Calculations on the reaction HF(g) → HF(surface, split or whole) on (0001) surface of GaN with an F : top-Ga ratio of 3 : 4, loaded with 3.8 HF/nm² (1.05 nm² cell) with HSE06//r2SCAN+rVV10 (remark: not checked against measurements; a rebuilt layer, which a real surface needn't reach; the polar slab has an unscreened field) yield an avg. reaction energy, zero to current coverage of -1.32 eV and an average ΔE of reaction over the coverage range from 1.9 per nm² to the present coverage of -1.35 eV.
Calculations on the reaction 1/2 Cl2(g) → Cl(surface) on initially clean Au(111) after adsorption of 4.6 Cl atoms per nm² (0.87 nm² cell) with r2SCAN+rVV10 (remark: this method missed its lab check) yield an avg. reaction energy, zero to current coverage of -1.29 eV and an average ΔE of reaction over the coverage range from 3.4 per nm² to the present coverage of -1.24 eV.
With rev-vdW-DF2//r2SCAN+rVV10, we obtain for the reaction H(surface) + HF(g) → F(surface) + H2(g) on diamond(100)-(2×1), with one H on each dimer atom, after replacing 4.0 H per nm² by F (1.01 nm² cell) (remark: r2SCAN+rVV10 missed its lab check on metals) an avg. reaction energy, zero to current coverage of 0.65 eV and an average ΔE of reaction over the coverage range from 1.0 per nm² to the present coverage of 0.65 eV.